Q: What does PBE give for AgCuS (silver copper sulfide) (space group Cmcm, No. 63) (-3.6% biaxial strain in the (010) plane) (remark: without LO-TO splitting)?
A: The highest zone-center phonon is 299 cm⁻¹.

Task: estimate the PBEsol result for Pd2NiPtGe4 (space group Pm) (-2.4% biaxial strain in the (001) plane).
Answer: longest distance from Pt to its first shell of neighbours 2.975 Å and strain normal to the (001) plane 3.011 %

Q: What does PBE give for Ba2CaWO6 (barium calcium tungstate) (space group I4/m, No. 87)?
A: The lowest optical phonon at the zone centre (negative if imaginary) is 23.29 cm⁻¹, the mean electronic relative permittivity is 4.472, the long-wavelength refractive index (mean over directions) is 2.115 and the birefringence (extraordinary less ordinary index) is 0.016.

Q: What does LAK give for body-centered cubic strontium?
A: The theoretical band gap is 0.0 eV.
In experiments on Sr (phase not stated), the band gap is 0 eV (metallic, no gap).

Task: estimate the PBEsol result for As1 Cs1 Fe2 Si1 (space group I4mm, No. 107) (+0.5% biaxial strain in the (001) plane).
Answer: volume 21 Å³ per atom

Q: What does PET-OMat-S (machine-learned potential) give for Bi2 Cl1 Sb1 (space group R-3m, No. 166)?
A: The lowest optical phonon at the zone centre (negative if imaginary) is 58.19 cm⁻¹.

Q: What does PBEsol give for an isolated sheet of FeI2 (iron(II) iodide)?
A: The lattice constant a is 3.904 Å, the mean distance to the nearest neighbour is 2.767 Å, the height between the outermost atoms is 3.209 Å, the shortest distance from Fe to its first shell of neighbours is 2.767 Å and the longest distance from Fe to its first shell of neighbours is 2.767 Å.

Task: estimate the GFN1-xTB (tight binding) result for Al2 As5 Ga5 P2 (space group R3m, No. 160) (+1.5% uniaxial strain along [1-100]).
Answer: energy relative to the unstrained cell 1.358 meV/atom and uniaxial stress, positive in tension 1.277 GPa

Task: estimate the PBE result for B2 Co3 Pd1 (space group Fmm2, No. 42) (spins ferromagnetic).
Answer: density of states within about 0.4 eV of the Fermi level 1.038 states/eV per atom, spin polarisation near the Fermi level -52.03 % and largest spin moment on one atom 1.011 μB

Q: What does optB88-vdW give for Ag1 Li1 Nb1 Zr1 (space group Pmm2, No. 25) (+2% biaxial strain in the (100) plane, other dimensions held)?
A: The density of states within about 0.2 eV of the Fermi level is 1.005 states/eV per atom.

Task: estimate the r2SCAN+D3(BJ) result for Br1 Ca1 F1 (space group P4/nmm, No. 129) (on the lattice of CaFCl).
Answer: theoretical band gap 5.3 eV

Task: estimate the LDA result for Cd1 Mg5 Te6 (space group C2, No. 5).
Answer: formation energy -0.7 eV per atom

Task: estimate the mBJ result for xanthoconite (silver thioarsenite).
Answer: electron effective mass 1.30 electron masses

Task: estimate the HSE03 result for an isolated sheet of S1 Se1 Ti1.
Answer: theoretical band gap 0.0 eV

Task: estimate the PW91 result for As4 Cs1 La1 Ni4 (space group C2/m, No. 12).
Answer: density of states within about 0.2 eV of the Fermi level 0.681 states/eV per atom

Task: estimate the PET-OMAD-S (machine-learned potential) result for Sc2Ge2Te5 (space group P-3m1) (P-3m1 order with 0% unlike pairs) (remark: doubtful: it includes the strain energy of another functional's geometry).
Answer: formation energy -0.6 eV per atom

Q: What does MS2 give for WAs2 (space group I4/mmm) (remark: without LO-TO splitting)?
A: The highest zone-center phonon is 202 cm⁻¹.

Q: What does PET-OMat-S (machine-learned potential) give for Ag4 Al1 O6 V1 (space group F222, No. 22) (+1% uniaxial strain along [010])?
A: The volume is 13 Å³ per atom.

Q: What does HSEsol give for Hf1 O6 Sn1 Sr2 (space group P4/mmm, No. 123) (at 12 GPa)?
A: The theoretical band gap is 6.3 eV.

Task: estimate the MACE-MPA-0 (machine-learned potential) result for Mn1 Mo1 S3 (space group P21/m, No. 11) (remark: not the ground state; without LO-TO splitting).
Answer: highest zone-center phonon 420 cm⁻¹

Q: What does SevenNet-0 (machine-learned potential) give for Al6 Co2 Ni1 (space group P-3m1, No. 164)?
A: The lowest optical phonon at the zone centre (negative if imaginary) is 100.7 cm⁻¹.

Q: What does PBEsol give for CaCdS2O8 (space group Amm2) (+2.4% uniaxial strain along [100])?
A: The longest distance from O to its first shell of neighbours is 1.496 Å and the mean transverse strain is -0.460 %.

Task: estimate the r2SCAN result for Cd2HgS3 (space group I-4m2) (+1% biaxial strain in the (001) plane).
Answer: strain normal to the (001) plane -1.557 %

Q: What does LDA give for Mo1 N3 W2 (space group P-6m2, No. 187)?
A: The volume is 10 Å³ per atom.